DFT results

Within CHGNet 0.3.0 (machine-learned potential), Ba2Sb2O5 in P21/c (+1% biaxial strain in the (001) plane) is found to have an E(ε) − E(0) of 0.873 meV atom⁻¹ and an average in-plane normal stress (+ tensile, − compressive) of 0.716 GPa.
titanium platinum palladium silicide (TiPt2PdSi4) in Pm was studied in DFT-PBEsol (remark: doubtful: it includes the strain energy of another functional's geometry), where its enthalpy of formation equals -0.6 eV/atom.